Simulation summary

Compound, Symmetry, Case, Theory, Remark, Result
gas-phase reaction of Ti(CH₃)Cl₃ with HN(CH₃)₂ to form Ti(N(CH₃)₂)(CH₃)Cl₂ by proton transfer and HCl elimination, -, -, ωB97M-V//ωB97X-D3(BJ), this method missed its lab check on transition metals' reaction enthalpies, reaction enthalpy ΔHr (298 K) 46.5 kJ mol⁻¹; Gibbs free energy change for the reaction at 100 °C and 1 bar 50.0 kJ mol⁻¹; Gibbs free energy change for the reaction at 200 °C and 1 bar 51.2 kJ mol⁻¹; Gibbs free energy change for the reaction at 300 °C and 1 bar 52.3 kJ mol⁻¹; Gibbs free energy change for the reaction at 400 °C and 1 bar 53.3 kJ mol⁻¹
C_i near the SiO₂/4H-SiC(0001) and (000-1) interfaces (structure model 3), -, "4H-SiC(0001̄)/a-SiO₂, C face, interface 2, 5.0 Å into a-SiO₂, with 1 O + 1 Si nearest neighbours in charge state +2 and 1 O + 2 Si in charge state -2", HSE06, one site in one model; one charge is only metastable; includes a wider rearrangement of the stack; this method missed its lab check, "Fermi level above the 4H-SiC VBM at which charge states 0 and -1 have equal formation energy 3.59 eV; E_CBM − ε(0/-1) in 4H-SiC -0.46 eV; thermodynamic charge-state transition energy (0/-1) measured from the valence band top of amorphous SiO₂ 6.09 eV; EC − Et (0/-1, a-SiO₂) 1.38 eV"
amorphous Al2O3 with 7.2 OH per nm², -, "Zr atom (in C8H25N4Zr; bonded to 4 N, and to 2 O of the surface) of reacted Zr(NMe2)4 (turned into C8H25N4Zr (with H from the slab, on O)), coverage 0.45 per nm²", r2SCAN+rVV10, "one small patch, and a learned potential made the glass; the surface is metastable, as it has a lower form; other products may be lower", smallest bond length d(Zr–N) 2.06 Å; distance from Zr to its farthest bonded N neighbor 2.58 Å; minimum adsorbate–substrate bond length d(Zr–O) 2.16 Å; longest Zr–O bond length to the surface 2.38 Å; height relative to the topmost heavy atom of the surface before adsorption 1.4 Å
(111)Si/SiO₂ structure, -, Si atom (bonded to 4 Si at 2.33 to 2.36 Å; 2.6 Å from the defect's centre; 7.9 Å into the Si from the other interface) at interstitial H (charge -1; 8.5 Å into the Si from the interface) in a stack, PBEsol ΔSCF on HSE06 geometries, atoms' shifts narrowly missed their lab check; one small model of the interface; the frozen core made Si's shifts 12% too large in test molecules, Si 2p CLS vs. the average BE inside defect-free Si -0.48 eV; initial-state contribution to the Si 2p core-level shift relative to the mean line position inside the defect-free Si -0.44 eV; final-state component of the Si 2p CLS (vs. defect-free Si interior average) -0.04 eV
Au on Ta's site in amorphous Ta39Al14N47, -, mean over sites, r²SCAN, not checked against measurements; a learned potential made the glass, E_sub with μ_Au and μ_Ta set to the bulk elements 2.51 eV
zirconium carbide, "Fm3̄m, no. 225", "Pd incorporated on the Zr sublattice, rich limits from the elemental reference phases or the onset of spontaneous vacancy formation, neglecting secondary compound phases", r²SCAN, not checked against measurements, "solution energy of Pd under Zr-rich conditions, relative to bulk Pd 4.58 eV; solution energy of Pd under C-rich conditions, relative to bulk Pd 3.44 eV"
disilicon dinitride oxide, "Cmc2₁, no. 36", "vanadium incorporated on the Si sublattice, charge -2, spin 3/2, about C1 symmetry, nucleus: Si with 1 O at 1.64 Å and 3 N at 1.65 to 1.76 Å, 3.28 Å from the atom with the most spin", PBEsol on HSE06 geometries, the isotropic part lacks core polarization, Si-29 contact hyperfine constant -21.6 MHz; silicon-29 dipolar hyperfine coupling constant (A∥ − A_iso)/2 -0.61 MHz
first intermediate in the cleavage of the Si–O bond of the SiO₂ cluster model SiF₃-OSi(OH)₃ by HF₂⁻ in water, -, "1 further explicit water, etchant at 1 mol/L, associative path; at this point: adduct", B3LYP-D4/C-PCM, -, internuclear distance of the scissile Si–O bond to the leaving group 1.646 Å
B on Ta's site in amorphous TaC, -, mean over sites, r²SCAN, a learned potential made the glass, "Bader effective charge of B, positive for electron loss 0.95 e; atoms-in-molecules (AIM) volume of B 6.7 Å³; magnetic moment on B 0 μ_B; NN distance around B 1.56 Å"
cation-deficient wurtzite Al₀.₇₅Sc₀.₂₅N with 2.08% of cation sites vacant to compensate Si on 6.25% of cation sites, -, "ε = -2% (biaxial), (0001) film, Al₃₂Sc₁₂Si₃N₄₈ SQS supercell, collective wurtzite-to-wurtzite inversion via the layered-hexagonal geometry", LDA, not checked against measurements, energy barrier for polarization reversal 380.6 meV per formula unit; E_reversed − E_initial (dopants fixed in place) -2.8 meV per formula unit; switched charge density along c divided by two (Ps) 128.3 μC cm⁻²
hexagonal germanium dioxide, -, "complex formed by Si incorporated on the Ge sublattice and Hf incorporated on the Ge sublattice, charge +1, spin 1/2, about C1 symmetry, nucleus: O with 1 Si at 1.60 Å and 1 Ge at 1.76 Å, 2.53 Å from the atom with the most spin", HSE06, "HSE06, which gave the structure, may spread the hole too far", Np↑ − Np↓ in the atom's PAW sphere 0.120 electrons
β-Ga2O3, C2/m, "Li on Ga's site next to Sn on Ga's site, charge 0, spin 1/2, on the Ga site with 6 O at a mean 2.00 Å and the Ga site with 6 O at a mean 2.00 Å, about C1 symmetry, nucleus: Ga with 4 O at 1.80 to 1.88 Å, 3.31 Å from the atom with the most spin", DD-PBE0 on HSE06 geometries, the isotropic part lacks core polarization, "gallium-69 contact hyperfine constant -5.51 MHz; b(⁶⁹Ga) (axial hf term, A∥ = a + 2b) 0.47 MHz"